| Compound | Case | Theory | Remark | Result |
|---|---|---|---|---|
| (Al, Ta) co-doped monoclinic HfO$_2$ (P21/c) with 6.25% Al and 6.25% Ta on the cation sites | in-plane lattice fixed to the polar phase's (001) plane at +2% biaxial strain, most stable orientation of this phase, one Hf$_{28}$Al$_2$Ta$_2$O$_{64}$ special quasirandom structure | r2SCAN+rVV10 | - | density 9.834 g/cm³; effective polar phonon frequency 340 cm-1 |
| Si-doped tetragonal Hf$_{0.5}$Zr$_{0.5}$O$_2$ (P42/nmc) with 6.25% of the cation sites substituted | in-plane lattice fixed to the polar phase's (111) plane at 0% biaxial strain, most stable orientation of this phase, one Hf$_{15}$Zr$_{15}$Si$_2$O$_{64}$ special quasirandom structure | r2SCAN+rVV10 | the tetragonal cell is distorted, and is tetragonal only on average | density 7.939 g/cm³; effective polar phonon frequency 239 cm-1 |
| monoclinic (P21/c) Hf0.5Zr0.5O2 with La on 6.25% of the cation sites and compensating vacancies on 1.56% of the O sites | stress-free, one quasi-random Hf15Zr15La2O63 cell | r2SCAN+rVV10 | - | density 7.874 g/cm³; effective polar phonon frequency 333 cm-1 |
| polar Pca2₁ orthorhombic HfO$_2$ | +2% biaxial strain in the (011) plane of the film | r2SCAN+rVV10 | - | density 10.307 g/cm³; effective polar phonon frequency 289 cm-1 |
| amorphous solid RhSi | melt-quench model | GGA-PBEsol | not fully relaxed; a learned potential made the glass | density 7.83 g/cm³; volume change from the Pnma crystal with as many atoms (uncertain by 0.5 points or more) 2.8 % |
| Ce-substituted HfO$_2$ (monoclinic, P21/c) with a Ce cation fraction of 6.25% | in-plane lattice fixed to the polar phase's (001) plane at -2% biaxial strain, most stable orientation of this phase, one Hf$_{30}$Ce$_2$O$_{64}$ special quasirandom structure | r2SCAN+rVV10 | - | density 10.229 g/cm³; effective polar phonon frequency 355 cm-1 |
| wurtzite GaN with 16.7% Zn and 16.7% Zr on the cation sublattice | (0001) film, equibiaxial strain -2%, one SQS realization, cell contents Ga$_{32}$Zn$_8$Zr$_8$N$_{48}$ | r2SCAN+rVV10 | - | density 6.112 g/cm³; effective polar phonon frequency (perpendicular to c) 533 cm-1; effective polar phonon frequency (along c) 467 cm-1 |
| solid Ir(C7H9O2)3 (C7H9O2 has SMILES CC(=O)C1=C([O-])CCC1) | molecular crystal, space group P21/c, 4 formula units per primitive cell, hypothetical packing copied from the Al analogue | rev-vdW-DF2 | - | density 1.974 g/cm³; lattice constant along the unique axis 15.513 Å |
| P42/nmc-phase Hf$_{0.5}$Zr$_{0.5}$O$_2$ whose cation sites are 6.25% La and whose O sites are 1.56% vacant, the vacancies compensating the dopant | in-plane lattice fixed to the polar phase's (111) plane at -2% biaxial strain, most stable orientation of this phase, one Hf$_{15}$Zr$_{15}$La$_2$O$_{63}$ special quasirandom structure | r2SCAN+rVV10 | the tetragonal cell is distorted, and is tetragonal only on average | density 8.109 g/cm³; effective polar phonon frequency 269 cm-1 |
| monoclinic (P21/c) Hf0.5Zr0.5O2 with uncompensated vacancies on 1.56% of the O sites | clamped to the polar phase's (001) plane at -2% biaxial strain, in its own lowest orientation, one quasi-random Hf16Zr16O63 cell | r2SCAN+rVV10 | - | density 8.233 g/cm³; effective polar phonon frequency 369 cm-1 |
| monoclinic P21/c phase of ZrO$_2$ with 3.12 cat.% Si and an uncompensated O-vacancy site fraction of 3.12% | zero external stress, random alloy modelled by one Zr$_{31}$SiO$_{62}$ SQS | r2SCAN+rVV10 | - | density 5.714 g/cm³; effective polar phonon frequency 351 cm-1 |
| solid Sc(C5HMe4)2(BH4) (C5HMe4 has SMILES Cc1c(C)c(C)[cH-]c1C) | molecular crystal, space group P21/c, Z = 4 in the primitive cell | rev-vdW-DF2 | - | density 1.184 g/cm³; lattice constant along the unique axis 11.112 Å |